Computed values

Within rSCAN, a C-for-B substitution (CB) in cubic CsB3H3 (space group Fm-3m) (1 in 24) (remark: doubtful: it includes the strain energy of another functional's geometry) is found to have a ΔE_sub of 2.89 eV.

A neutral B interstitial in BaCa4Zn (space group P4/mmm) (24-atom cell) was studied in HSE, where its electronic DOS in a window of about ±0.4 eV centered on the Fermi energy equals 0.877 states/eV per atom.

Within HSE, monoclinic Ga8Al2N4As5P (space group Pm) (remark: doubtful: it includes the strain energy of another functional's geometry) is found to have an alloy formation enthalpy from the R3m parent compounds Ga4AlN2P3 and Ga4AlN2As3 of 3.572 meV atom⁻¹.

Within GGA-PBEsol, a Cd-for-Al substitution (CdAl) in a sheet of MgAl2Se4 (1 in 8) is found to have a ΔE_sub of 1.40 eV.

Within r²SCAN, a neutral Ta vacancy defect (VTa) in trigonal Ba3Ta2TiO9 (space group P-3m1) (45-atom cell) is found to have a mean radial shift ⟨Δr⟩ of the defect's first neighbours (negative if inward) of 0.247 Å and a maximum atomic displacement in the host lattice of 0.280 Å.

An isolated sheet of monoclinic CaOCl (space group C2/m) (2 layers) was studied in r²SCAN+D3(BJ), where its calculated bandgap energy equals 3.50 eV.

Within r²SCAN, a neutral Ga vacancy defect (VGa) (site 1 of 2) in tetragonal Zn3Ga2Ge3N8 (space group P-4) (32-atom cell) is found to have a mean radial shift ⟨Δr⟩ of the defect's first neighbours (negative if inward) of 0.193 Å and a maximum atomic displacement in the host lattice of 0.198 Å.

Within HSE, cubic VMo3 (space group Fm-3m) is found to have a calculated bandgap energy of 0.00 eV.

Within HSE, a neutral Ti interstitial in Ti8N3O (space group C2/m) (36-atom cell, from the pure elements) (remark: doubtful: it includes the strain energy of another functional's geometry) is found to have a defect formation energy of 5.27 eV.

Within HSE, a Ga-for-Cd substitution (GaCd) (site 4 of 4) in trigonal Cd4Hg2Se5Te (space group P3m1) (1 in 16) is found to have a calculated largest E_g near the Fermi energy of 0.262 eV and a calculated E_LUMO − E_HOMO of 0.000 eV.

Within HSE, the (100) surface of Sr2AlGeAs (space group P21/m) (14.6 Å film) is found to have an ionization potential of 3.34 eV.

Within PET-MAD-S 1.6 (machine-learned potential), monoclinic ordered Mo0.25W0.75Te2 (space group Pm) (remark: doubtful: it includes the strain energy of another functional's geometry) is found to have an E_f of -0.16 eV/atom.